Computed values

Task: estimate the PBE result for α-quartz silicon(IV) oxide.
Answer: lowest optical phonon frequency at Γ (imaginary shown as negative) 112.3 1/cm, mean high-frequency relative permittivity 2.418, directionally averaged long-wavelength refractive index 1.555 and Δn (n$_{e}$ − n$_{o}$) 0.010
In the lab, it shows an electronic permittivity of 2.4 (α-quartz), a refractive index of 1.544 (quartz, optical frequencies) and a size of the birefringence of 0.009 (quartz, amethyst quartz).

Task: estimate the PET-MAD-S 1.6 (machine-learned potential) result for cubic Laves phase Zn$_{2}$Mg.
Answer: lowest optical phonon frequency at Γ (imaginary shown as negative) 75.25 1/cm

Task: estimate the PBE result for ordered Hg$_{0.5}$Zn$_{0.5}$S in P3m1.
Answer: lowest optical phonon frequency at Γ (imaginary shown as negative) 40.20 1/cm

Task: estimate the PBE result for MgZnPI in P3m1 (+1.6% biaxial strain in the (0001) plane).
Answer: lowest optical phonon frequency at Γ (imaginary shown as negative) 46.13 1/cm

Task: estimate the PBEsol result for Hf$_{3}$Si$_{3}$N$_{8}$ in P$\bar{6}$.
Answer: lowest optical phonon frequency at Γ (imaginary shown as negative) -92.77 1/cm, mean high-frequency relative permittivity 5.613, directionally averaged long-wavelength refractive index 2.369 and Δn (n$_{e}$ − n$_{o}$) 0.065

Q: What does r²SCAN+SOC give for ordered In$_{0.4}$Ga$_{0.6}$Sb in C2?
A: The lowest optical phonon frequency at Γ (imaginary shown as negative) is 59.07 1/cm.

Task: estimate the r²SCAN result for Al$_{2}$Th$_{3}$ in P4/mbm (+3% biaxial strain in (001), no Poisson relaxation).
Answer: lowest optical phonon frequency at Γ (imaginary shown as negative) 40.96 1/cm

Q: What does r²SCAN give for hexagonal trisodium antimonide (+0.75% isotropic strain within the (0001) plane)?
A: The lowest optical phonon frequency at Γ (imaginary shown as negative) is 46.96 1/cm.